First-principles data

r²SCAN predicts that a (001)-oriented NaAgF4 surface in No. 140 (outermost layer half a plane of Ag, subsurface 2 F) has a surface energy of 0.5 J/m². r²SCAN gives a chemically disordered alloy of Ti0.5Hf0.5Si in No. 62 a volume of 16 Å³ per atom. HSE gives the (110) surface of CsH3P2O6 in P-1 (ending in H over O, from the bulk band edges) an ionization potential of 6.8 eV. r²SCAN gives a (100)-oriented ordered TiGe0.5Si0.5 surface in No. 38 (outermost layer TiSi, subsurface TiGe and, on the other side, outermost layer TiGe, subsurface TiSi) a mean surface energy of 1.72 J/m² and a mean tensile surface stress averaged over directions of 2.5 N/m. r2SCAN with HSE06 band edges gives a phosphorus dopant on a silicon site in La3AgSiS7 in No. 173 (growth conditions most conducive to defect formation) (remark: further charges may be stable) a formation energy with Fermi level at valence band top (charge +1) of -1.46 eV, a formation energy with Fermi level at valence band top (charge -1) of 3.00 eV, a formation energy with Fermi level at valence band top (charge -2) of 5.89 eV and a formation energy with Fermi level at valence band top (charge -3) of 8.22 eV. r²SCAN gives the (0001) surface of VFe4AlSi2 in R-3m (ending in half a plane of Fe over Al, from the bulk band edges) an electron affinity of 3.8 eV. HSE gives migration of the molybdenum interstitial in zinc-blende boron arsenide (q = 0) (remark: In r2SCAN the search met a form with two or more host atoms on other elements' sites, 2.7 eV under the path's top) a migration barrier (in all three dimensions) of 3.68 eV. HSE gives a (114)-oriented ordered Hf0.75Zr0.25O2 surface in No. 121 (outermost layer half a plane of O, subsurface half a plane of O and HfZr, from the bulk band edges) an ionization potential of 9.0 eV. r2SCAN+rVV10 predicts that the (100) surface of In3SbS6 in P21/m (ending in In over 2 S, from the bulk band edges) has an ionization potential of 7.0 eV. PBE0 gives a lithium interstitial neighboring a carbon dopant on an oxygen site in monoclinic gallium oxide (remark: C_O–Li_i(+5) may not be converged; the host may rearrange around C_O–Li_i(+4); the host may rearrange around C_O–Li_i(+5)) a transition level above valence band (+5/+4) of 2.15 eV. DD-RSH-CAM predicts that a silver-on-barium antisite in BaYAgSe3 in No. 63 has a transition level above valence band (0/-1) of 0.03 eV and a transition level below conduction band (0/-1) of 2.36 eV. RPA+ on r2SCAN's orbitals predicts that a neutral oxygen-site vacancy (on the site with bonds of Hf 2.14, Hf 2.16, Hf 2.24, Hf 2.25 Å) in monoclinic hafnium oxide (q = 0) (remark: this method missed its lab check) has a formation energy (against half a free O2 molecule) of 6.83 eV. r2SCAN+rVV10 with HSE06 band edges predicts that a carbon dopant on a phosphorus site in K5AuP2 in No. 194 (growth conditions most conducive to defect formation) has a formation energy with Fermi level at valence band top (charge +1) of 2.79 eV, a formation energy with Fermi level at valence band top (charge 0) of 3.39 eV and a formation energy with Fermi level at valence band top (charge -1) of 4.73 eV. r2SCAN+rVV10 predicts that a (110)-oriented ordered CdTe0.5S0.5 surface in No. 122 (outermost layer Cd, subsurface TeS) has a surface energy of 0.5 J/m². r²SCAN gives a neutral scandium-site vacancy in Sc7Ga2Te2 in No. 44 (Wyckoff 4d, x = 0, y = 0.13, z = 0.4, scandium-rich growth conditions) a unrelaxed formation energy of 1.73 eV and a change of net moment of 2.3 μB. r²SCAN gives a (110)-oriented cubic Laves phase CaPt2 surface (outermost layer half a plane of Pt, subsurface CaPt) a tensile surface stress averaged over directions of 1.5 N/m. r2SCAN+rVV10 with HSE06 band edges gives N on S's site in Bi3GaS6 in Cmc21 (site 8b at 0.16 0.24 0.78) a unpaired electrons (charge +3) of 0.00, a unpaired electrons (charge +2) of 1, a unpaired electrons (charge +1) of 0.00 and a unpaired electrons (charge -1) of 0.00. r²SCAN gives a (111)-oriented CsCl-type GdCd surface (outermost layer half a plane of Cd, subsurface Gd) an outer atoms move out from slab middle (Cd) of -0.25 Å. r²SCAN gives a (0001)-oriented La5Si3O13 surface in No. 176 (outermost layer La, subsurface 3 O) an outer atoms move out from slab middle (La) of -0.40 Å. r2SCAN with HSE06 band edges gives a rubidium-site vacancy in RbTmO2 in No. 166 (remark: further charges may be stable) a unpaired electrons (charge 0) of 1 and a unpaired electrons (charge -1) of 0.00. r²SCAN gives the (10-10) surface of TiTaGaC in P63mc (ending in Ga (out of TiTaGa) over TiTa (out of TiTaGa) and 2 C) an outer atoms move out from slab middle (Ga) of -0.25 Å. r²SCAN gives Ge on Ga's site next to S on N's site in wurtzite GaN in P63mc (remark: at or just beyond a band edge in HSE06) a transition level above valence band (+2/0) of 2.58 eV. r2SCAN with HSE06 band edges gives a hydrogen interstitial in Cu6SnWSe8 in No. 216 a transition level above valence band (+1/-1) of 0.91 eV and a transition level below conduction band (+1/-1) of 0.14 eV. r2SCAN+U predicts that the (001) surface of Cu2Fe2Ge4O13 in P21/m (ending in 2 O over Ge, from the bulk band edges) has an ionization potential of 8.3 eV.